Crystal	System	Functional	Remark	Result
an O vacancy near the interface of monoclinic ZrO2(001) on amorphous SiO2	5.9 Å into the monoclinic ZrO2 from interface 1, at a site bonded to 3 Zr	TASK	one site in one model; the same calculation in HSE06 missed its lab check	effective correlation energy U (charge +1) 0.48 eV; effective correlation energy U (charge 0) 0.95 eV; effective correlation energy U (charge -1) 0.22 eV
oxygen interstitial near the heterointerface of an amorphous HfO2 film on amorphous InGaZn4O7	7.1 Å from interface 1 on the amorphous InGaZn4O7 side, bonds to 1 In, 1 O, 1 Zn in charge state 0 and to 1 Ga, 1 In, 1 Zn in charge state -2	HISS	one site in one model; the defect moves or rebonds away from this site; not converged with the cell's size; the same calculation in HSE06 missed its lab check	effective correlation energy U (charge -1) -0.80 eV
interstitial H near the interface of pseudomorphic Si0.5Ge0.5 on Si(001)	8.1 Å into the Si0.5Ge0.5 from interface 1, bonded to 1 Ge + 1 Si at charge +1, bonded to 1 Si at charge -1	r²SCAN	one site in one model; the same calculation in HSE06 missed its lab check	effective correlation energy U (charge 0) -0.49 eV
interstitial molecular O2 in amorphous indium zinc oxide (In:Zn = 2:1)	cavity-adjacent position occupied in the 0 charge state by spin-triplet O2, with a 2.56 Å In–O bond and the second O uncoordinated by metal	HSE06	a learned potential made the glass; not checked against measurements, and a related check on crystals missed; one site in one model	effective correlation energy U -0.29 eV
O_i in a-In-Ga-O (In:Ga = 2:1)	site with a peroxide configuration at q = 0, O–Ga and O–In bonds of 1.90 and 2.28 Å on one O and 1.89 and 2.48 Å on the other, respectively	r²SCAN	a learned potential made the glass; not checked against measurements, and a related check on crystals missed; a single hole may be bound too weakly; one site in one model; a lower form of another sort isn't counted	effective correlation energy U -0.24 eV
dangling bond of Ge3≡Ge• type near the Ge(001)/GeO2 interface (model 2)	depth in Ge = 2.3 Å, relative to interface 1	TASK	one site in one model; the same calculation in HSE06 failed its lab check on Si and SiC	effective correlation energy U (charge 0) 0.37 eV
self-trapped-hole peroxide state (q = +2) in a-In-Ga-Zn-O with In:Ga:Zn = 4:2:3	on atoms within a few Å of an O site at the VBM, initially bonded to Ga (1.83 Å), Zn (1.89 Å) and Zn (1.92 Å)	DD-PBE0	a learned potential made the glass; not checked against measurements, and a related check on crystals missed; a single hole may be bound too weakly; one site in one model	effective correlation energy U -1.00 eV
N on O's site in amorphous Ga-Zn oxide (Ga:Zn = 1:5)	at an O site originally bonded to Zn at 1.89 Å, Zn at 1.94 Å, Zn at 1.96 Å, Zn at 2.19 Å	HISS	a learned potential made the glass; not checked against measurements, and a related check on crystals missed; a single hole may be bound too weakly; one site in one model	effective correlation energy U -0.01 eV
Si on C's site near the interface of SiO2 on the polar faces of 4H-SiC	0.4 Å into the 4H-SiC from interface 2, the C face, (000-1), of 4H-SiC against SiO2, at a site bonded to 4 Si	HSE06	one site in one model; includes a wider rearrangement of the stack; not converged with the cell's size; this method missed its lab check	effective correlation energy U (charge -1) -1.90 eV
N vacancy close to the Si(001)/Si4O5N2 interface	a-Si4O5N2 side, 1.7 Å from interface 1, site with 3 Si nearest neighbors	r²SCAN	one site in one model; a lower state of another sort isn't counted; not converged with the cell's size; the same calculation in HSE06 missed its lab check	effective correlation energy U (charge 0) -0.84 eV
O_i defect in amorphous In-Ga-Zn oxide, cation ratio In:Ga:Zn = 1:4:1	site whose relaxed q = 0 state is a peroxy group, bonds in Å: first O to Ga 1.92 and 1.95, second O to Zn 2.07 and In 2.25	HISS	a learned potential made the glass; not checked against measurements, and a related check on crystals missed; a single hole may be bound too weakly; one site in one model	effective correlation energy U -0.24 eV
Ge vacancy near the SiO2/strained Si0.75Ge0.25(001) interface (in-plane lattice parameter of Si)	distance into Si0.75Ge0.25 from interface 1: 6.3 Å, first coordination shell of 1 Ge and 3 Si	HSE06	one site in one model; a nearby site is lower; a lower state of another sort isn't counted; this method missed its lab check	effective correlation energy U (charge 0) 0.43 eV
substitutional N at the O site in amorphous In2O3	O site, originally CN = 4 with r(O–In) = 2.09, 2.14, 2.21, 2.27 Å	HISS	a learned potential made the glass; not checked against measurements, and a related check on crystals missed; a single hole may be bound too weakly; one site in one model	effective correlation energy U -0.72 eV
N on O's site in amorphous In-Ga-Zn oxide (In:Ga:Zn = 2:3:1)	at an O site originally bonded to Ga at 1.86 Å, Zn at 2.05 Å, In at 2.10 Å, In at 2.30 Å	DD-PBE0	a learned potential made the glass; not checked against measurements, and a related check on crystals missed; a single hole may be bound too weakly; one site in one model	effective correlation energy U -1.07 eV
interstitial O in amorphous In-Ga-Zn oxide (In:Ga:Zn = 1:3:6)	at a site where it rests at charge 0 as a peroxide ion, with O bonded to Ga at 1.92 Å, Zn at 2.13 Å, Zn at 2.19 Å, and O bonded to Zn at 2.08 Å, Ga at 2.08 Å	HSE06	a learned potential made the glass; not checked against measurements, and a related check on crystals missed; a single hole may be bound too weakly; one site in one model; includes a lasting rearrangement of the glass; a lower form of another sort isn't counted	effective correlation energy U -0.98 eV
N occupying the oxygen site in amorphous 5:1:6 In-Ga-Zn oxide	first shell of the O site before the defect is introduced: Ga at 1.82 Å, Zn at 1.85 Å, In at 2.06 Å	r²SCAN	a learned potential made the glass; not checked against measurements, and a related check on crystals missed; a single hole may be bound too weakly; one site in one model	effective correlation energy U 0.15 eV
H at an interstitial site near the interface between HfO2/SiO2 and strained Si0.75Ge0.25(001) (in-plane lattice parameter of Si)	depth 0.4 Å in Si0.75Ge0.25 from interface 4 between its lower (001) face and SiO2, coordinated by 2 Si at q = +1, by 1 Si at q = -1	TASK	one site in one model; its depth differs with its charge; the same calculation in HSE06 missed its lab check	effective correlation energy U (charge 0) -1.89 eV
N_O defect in a-In-Zn-O (In/Zn = 1/2)	on a fourfold-coordinated O site with Zn (1.95, 1.98 Å) and In (2.17, 2.28 Å) neighbors in the defect-free host	HSE06	a learned potential made the glass; not checked against measurements, and a related check on crystals missed; a single hole may be bound too weakly; one site in one model	effective correlation energy U 0.46 eV
interstitial O2 in a-InGaZnO4 (cooling rate 270 K/ps)	site next to a void, relaxing at q = 0 to triplet O2 with no O–metal bonds	HSE06	a learned potential made the glass; not checked against measurements, and a related check on crystals missed; one site in one model; includes a lasting rearrangement of the glass	effective correlation energy U 0.20 eV
interstitial O2 molecule in a-InGaZnO of composition In:Ga:Zn = 1:2:1	at a site beside a void where it rests at charge 0 as a triplet O2 molecule, with O bonded to In at 2.59 Å, and O bonded to In at 2.45 Å	HSE06	a learned potential made the glass; not checked against measurements, and a related check on crystals missed; one site in one model; includes a lasting rearrangement of the glass	effective correlation energy U 0.91 eV
O vacancy close to the Si(001)/Al2O3 interface	interface no. 2, lower (001) face of Si/amorphous Al2O3, 3.8 Å from the interface into the Al2O3, site coordinated by 3 Al	TASK	one site in one model; includes a wider rearrangement of the stack; not converged with the cell's size; an unsure charge correction; a lower structure may be missing; the same calculation in HSE06 missed its lab check	effective correlation energy U (charge +1) -0.98 eV
O2 as a molecular interstitial in an amorphous Ga2O3 matrix	site next to a void, relaxing at q = 0 to triplet O2 with no O–metal bonds	HISS	a learned potential made the glass; not checked against measurements, and a related check on crystals missed; one site in one model	effective correlation energy U -0.09 eV
self-trapped holes (peroxide, charge state +2) in amorphous In-Ga-O (In:Ga = 1:5)	on atoms within a few Å of an O site at the top of the valence band, originally bonded to Ga at 1.77 Å, Ga at 1.81 Å	HSE06	a learned potential made the glass; not checked against measurements, and a related check on crystals missed; a single hole may be bound too weakly; one site in one model	effective correlation energy U -0.43 eV
O dangling bond with a single Hf back neighbor near the interface of an amorphous HfO2 film on monolayer WS2	depth in a-HfO2 = 2.0 Å, relative to interface 1	HISS	one site in one model; the same calculation in HSE06 missed its lab check	effective correlation energy U (charge 0) 0.00 eV